Calculated properties

tetragonal Ta₃B₂ (P4/mbm) | r2SCAN+SOC | density of states within about 0.2 eV of the Fermi energy: 0.256 states/eV per atom
rhombohedral Ga₂NAs (R3m), -0.8% biaxial strain in the (0001) plane | PBEsol | density of states within about 0.2 eV of the Fermi energy: 0.136 states/eV per atom | strain-induced change in total energy: 1.379 meV atom⁻¹ | average in-plane normal stress (+ tensile, − compressive): -1.615 GPa
rhombohedral CoSnO₃ (cobalt metastannate) (R3̄), -1% uniaxial strain along [0001] | PBEsol | density of states within about 0.2 eV of the Fermi energy: 0.734 states/eV per atom | spin polarization near EF: -99.28 % | largest local magnetic moment (spin contribution): 2.571 μ_B | strain-induced change in total energy: 0.386 meV atom⁻¹ | uniaxial stress σ (positive in tension): -1.321 GPa
monoclinic ZrHf₃Si₃Ge (Pm), on the lattice of ZrTi3Si3Ge | revTPSS | density of states within about 0.2 eV of the Fermi energy: 0.247 states/eV per atom
hexagonal VNi₃Si₂ (P6̄m2) | optB88-vdW | density of states within about 0.2 eV of the Fermi energy: 0.745 states/eV per atom
tetragonal WMn₂Ge (P4/mmm), +2.25% biaxial strain in the (001) plane | WC | density of states within about 0.2 eV of the Fermi energy: 0.512 states/eV per atom | avg. Fermi velocity vF: 3.143 10⁵ m/s | strain-induced change in total energy: 17.55 meV atom⁻¹ | average in-plane normal stress (+ tensile, − compressive): 9.227 GPa
monoclinic Sc₂CoGaGe (C2/m), -3% uniaxial strain along [100] | HSE06 | density of states within about 0.2 eV of the Fermi energy: 0.389 states/eV per atom
orthorhombic V₃Ge (Cmcm) | r2SCAN | density of states within about 0.2 eV of the Fermi energy: 0.678 states/eV per atom | polycrystalline shear modulus in the Voigt-Reuss-Hill approximation: 78.52 GPa | polycrystalline Young's modulus (Hill): 207.5 GPa | Poisson's ratio (Voigt–Reuss–Hill average): 0.321 | polycrystalline P-wave velocity: 6.518 km/s | S-wave velocity of the polycrystalline material: 3.345 km/s
GaGeSb (P-3m1) | rev-vdW-DF2 | density of states within about 0.2 eV of the Fermi energy: 0.078 states/eV per atom
cubic TiTaFeIr (F4̄3m) | BLYP | density of states within about 0.2 eV of the Fermi energy: 0.836 states/eV per atom | avg. Fermi velocity vF: 3.311 10⁵ m/s | spin polarization near EF: 28.76 % | largest local magnetic moment (spin contribution): 1.654 μ_B
Hf2CN (C2/m), at 4.5 GPa | N12 | density of states within about 0.2 eV of the Fermi energy: 0.218 states/eV per atom
B2 RhIn, +0.5% biaxial strain in the (110) plane | PBEsol | density of states within about 0.2 eV of the Fermi energy: 0.608 states/eV per atom | avg. Fermi velocity vF: 3.800 10⁵ m/s | strain-induced change in total energy: 0.500 meV atom⁻¹ | average in-plane normal stress (+ tensile, − compressive): 1.128 GPa